PbNiF8 (P-1) was studied in HSE06 hybrid DFT, where its theoretical direct gap Eg^dir equals 3.91 eV.